Formula  Case  Method  Remark  Result
adsorbate-free Si(100) with tilted dimers in a p(2×2) arrangement  band of the umbrella of CH3 bonded to Si (3 modes per cell) at the reacting site after the step SiMe3Cl → SiMe3* + Cl*, 1.2 nm² per periodic cell  r²SCAN+rVV10  the product may have lower forms  harmonic wavenumber of the lowest mode in the band 1248 cm^-1; harmonic wavenumber of the highest mode in the band 1265 cm^-1
bare β-Si3N4(0001)  band of the antisymmetric deformation of CH3 bonded to C (mixed with the antisymmetric deformation of CH3 bonded to N; scissor of CH2 bonded to C and N; 10 modes per cell) at the reacting site after the step Hf(NEtMe)4 → Hf(NEtMe)3* + NEtMe*, 1.5 nm² cell  r²SCAN+rVV10  such values missed their lab check in r2SCAN+rVV10; the product may have lower forms  harmonic wavenumber of the lowest mode in the band 1441 cm^-1; harmonic wavenumber of the highest mode in the band 1496 cm^-1; ω$_{harm}$ for an E-field along the surface normal 1476 cm^-1; harmonic vibrational frequency (E ∥ surface) 1460 cm^-1
amorphous SiO$_{2}$ with 4.1 OH/nm²  band of the antisymmetric C-H stretch of CH3 bonded to N (the higher in wavenumber of 2 such; 3 modes per cell) at the reacting site before the step O-H* + O-Hf(NEtMe)3* → (O)2Hf(NEtMe)2* + HNEtMe (earlier: Hf(NEtMe)4 binds at O-H and loses NEtMe as HNEtMe), 1.5 nm² per periodic cell  r²SCAN+rVV10  such values missed their lab check in r2SCAN+rVV10; one small patch, and a learned potential made the glass  harmonic wavenumber of the lowest mode in the band 3068 cm^-1; harmonic wavenumber of the highest mode in the band 3102 cm^-1; ω$_{harm}$ for an E-field along the surface normal 3092 cm^-1; harmonic vibrational frequency (E ∥ surface) 3086 cm^-1